Calculations on a surface O atom (bonded to 3 Hf, and to Ta of the adsorbate; 1.3 Å below the adsorbate-free surface's top heavy atom) beside the adsorbed product of the step O-H* + Ta(NtBu)(NEt2)3 → O-Ta(NtBu)(NEt2)2* + HNEt2 on monoclinic HfO₂(1̄11) hydroxylated to 2.3 bridged and 2.3 terminal OH groups/nm² (coverage 0.76 per nm²) with r2SCAN+rVV10 (remark: the product may have lower forms) yield a d_min(O–Hf) of 2.18 Å, a longest O-Hf bond distance of 2.27 Å and a surface–adsorbate O–Ta bond length of 2.16 Å.